- pristine TiN (100) facet, C atom (in C5O5W; bonded to O and W; one of 5 alike) of the adsorbed product of the step W(CO)6 → W(CO)5* + CO*, surface coverage 0.86 nm⁻²: r²SCAN ΔSCF on r²SCAN+rVV10 geometries (remark: its lab check passed, but had no case like this; the program warned about the relaxation's electronic state; the product may have lower forms) C 1s core-level binding energy (CLBE, Fermi-level reference, aligned to one measured peak) 285.77 eV